Computed values

triclinic Ga6AlAs4Sb3 (space group P1), neutral aluminum self-interstitial (Al_i), 28-atom cell, from the pure elements; r²SCAN+D3(BJ)-ATM (remark: doubtful); formation energy: 3.1 eV